DFT results

crystal	space group	method	result	experiment
Sc$_{2}$Ba$_{3}$O$_{5}$Cl$_{2}$	I4/mmm	DFT-HSE06	calculated min. direct gap 5.52 eV; calculated E$_{g}$ (with SOC) 5.26 eV; mass density 4.95 g/cc; formation energy ΔE$_{cp}$ relative to the most competing phases -9 meV atom⁻¹	-
Mg$_{16}$Cu$_{3}$O$_{19}$	P1	r²SCAN+U	calculated min. direct gap 1.78 eV	-
CdMg$_{2}$S$_{3}$	P$\bar{3}$m1	DFT-HSE06	calculated min. direct gap 3.43 eV	-
SbAsS$_{3}$	Pnma	DFT-HSE06	calculated min. direct gap 2.02 eV; calculated E$_{g}$ (with SOC) 1.87 eV	SbAsS3 (amorphous): optical gap 1.93 eV (film, 298 K, indirect allowed Tauc fit, as-prepared, optical transmission)